1. Zn(IO3)2 [P21]: DFT-r2SCAN m_e* (4° from [001]) 1.1 m0, electron effective mass along [010] 1.9 m0, electron effective mass m* along a direction tilted 4° from the reciprocal axis a* 2.0 m0